DFT results

DFT (LDA) predicts that the (11-20) surface of PtAu3 in P-6m2 (5.6 Å film) (remark: doubtful: it includes the strain energy of another functional's geometry) has a surface formation energy of 1.9 J m-2.
MS-B86bl gives the (010) surface plane of Ga<sub>2</sub>PAs in P2<sub>1</sub>/m, #11 (17.6 Å film) (remark: doubtful: it includes the strain energy of another functional's geometry) a surface formation energy of 0.7 J m-2.
HISS predicts that the (010) surface of Mn2TiSe4 in Cm (5.2 Å film) (remark: doubtful: it includes the strain energy of another functional's geometry) has a surface formation energy of 0.5 J m-2.
r2SCAN+SOC predicts that the (001) surface plane of ErTiGe in P4/nmm, #129 (7.6 Å film) (remark: doubtful: it includes the strain energy of another functional's geometry) has a surface formation energy of 0.7 J m-2.
SevenNet-l3i5 (machine-learned potential) gives the (010) surface plane of ScBiSe<sub>3</sub> in P2<sub>1</sub>/m, #11 (7.9 Å film) a surface formation energy of 0.4 J m-2.
DFT (r2SCAN) gives the (11-20) surface plane of ZrCo<sub>2</sub>P<sub>2</sub> in P-3m1, #164 (7.3 Å film) a surface formation energy of 2.0 J m-2.
DFT (r2SCAN) predicts that the (001) surface plane of AuAlS<sub>2</sub> in C2/c, #15 (14.6 Å film) has a surface formation energy of 0.4 J m-2.
DFT (r2SCAN) predicts that the (100) surface plane of CdZn<sub>4</sub>Te<sub>5</sub> in I-4, #82 (14.6 Å film) has a surface formation energy of 0.6 J m-2.
DFT-PBEsol predicts that the (110) surface plane of TiNbO<sub>4</sub> in I4<sub>1</sub>md, #109 (9.4 Å film) has a surface formation energy of 0.8 J m-2.
DFT-PBEsol predicts that the (001) surface of NiAu2CuSn2 in Immm (12.7 Å film) has a surface formation energy of 0.9 J m-2.
DFT (r2SCAN) gives the (11-20) surface plane of SrZnGa in P6<sub>3</sub>/mmc, #194 (4.5 Å film) a surface formation energy of 0.8 J m-2.
DFT (r2SCAN) gives the (100) surface plane of LaTi<sub>2</sub>Ga<sub>4</sub> in I4/mmm, #139 (3.4 Å film) a surface formation energy of 1.6 J m-2.
DFT (LDA) gives the (100) surface plane of TiWO<sub>3</sub> in C2/m, #12 (10.4 Å film) (remark: doubtful: it includes the strain energy of another functional's geometry) a surface formation energy of 1.6 J m-2.
DFT-PBEsol gives the (100) surface plane of VRh<sub>4</sub>Pt<sub>4</sub> in I4/mmm, #139 (8.1 Å film) a surface formation energy of 2.8 J m-2.
DFT-PBEsol predicts that the (010) surface plane of Au<sub>5</sub>Zn<sub>2</sub>Al<sub>2</sub> in C2/m, #12 (4.4 Å film) has a surface formation energy of 0.9 J m-2.
PET-MAD-S 1.6 (machine-learned potential) predicts that the (100) surface of MgRuGa in Amm2 (14.7 Å film) has a surface formation energy of 1.5 J m-2.
DFT (r2SCAN) gives the (110) surface plane of CuZnAs in F-43m, #216 (6.1 Å film) a surface formation energy of 0.9 J m-2.
hybrid DFT (HSE06) predicts that the (110) surface plane of Au<sub>5</sub>CuBi<sub>4</sub> in I4, #79 (6.1 Å film) (remark: doubtful: it includes the strain energy of another functional's geometry) has a surface formation energy of 0.4 J m-2.
DFT (r2SCAN) gives the (010) surface plane of Zr<sub>3</sub>Ir<sub>2</sub>NiZnAl<sub>2</sub> in Amm2, #38 (6.1 Å film) a surface formation energy of 2.3 J m-2.
rev-vdW-DF2 predicts that the (11-20) surface plane of SrTiO<sub>3</sub> in R-3, #148 (10.7 Å film) (remark: doubtful: it includes the strain energy of another functional's geometry) has a surface formation energy of 0.7 J m-2.
PET-OMat-S (machine-learned potential) predicts that the (100) surface plane of V<sub>2</sub>RhGa in I4/mmm, #139 (4.1 Å film) has a surface formation energy of 1.9 J m-2.
PET-OMat-S (machine-learned potential) predicts that the (001) surface plane of Cs<sub>4</sub>RuO<sub>4</sub> in I4/m, #87 (5.9 Å film) (remark: not the ground state) has a surface formation energy of 0.1 J m-2.
DFT (LDA) gives the (100) surface plane of LaCoPO in P4/nmm, #129 (9.7 Å film) (remark: doubtful: it includes the strain energy of another functional's geometry) a surface formation energy of 1.2 J m-2.
hybrid DFT (HSE06) gives the (11-20) surface plane of Mo<sub>4</sub>GaGeC<sub>2</sub> in P-6m2, #187 (7.7 Å film) (remark: doubtful: it includes the strain energy of another functional's geometry) a surface formation energy of 2.3 J m-2.
MACE-MPA-0 (machine-learned potential) gives the (11-20) surface plane of HfZrAsP in P-3m1, #164 (9.2 Å film) a surface formation energy of 1.5 J m-2.
hybrid DFT (HSE06) gives the (110) surface plane of Ag<sub>5</sub>Ga<sub>4</sub> in I4/mmm, #139 (21.0 Å film) (remark: doubtful: it includes the strain energy of another functional's geometry) a surface formation energy of 0.5 J m-2.
PET-OMat-S (machine-learned potential) predicts that the (11-20) surface plane of LaFeO<sub>3</sub> in R-3c, #167 (8.2 Å film) has a surface formation energy of 0.9 J m-2.
DFT-PBEsol gives the (100) surface plane of YFe<sub>2</sub>GeP in I4mm, #107 (7.7 Å film) a surface formation energy of 2.3 J m-2.
DFT-PBEsol predicts that the (100) surface plane of TiRhPtZn in I-4m2, #119 (4.0 Å film) has a surface formation energy of 2.3 J m-2.
DFT-PBEsol gives the (001) surface plane of Ta<sub>2</sub>Al in I4<sub>1</sub>/amd, #141 (6.5 Å film) a surface formation energy of 2.3 J m-2.
DFT (r2SCAN) predicts that the (100) surface plane of Ag<sub>3</sub>AsS<sub>4</sub> in Pmn2<sub>1</sub>, #31 (15.5 Å film) has a surface formation energy of 0.3 J m-2.
PET-OMat-S (machine-learned potential) predicts that the (010) surface of Pd4Ni2Ge2Si in Amm2 (21.7 Å film) has a surface formation energy of 1.4 J m-2.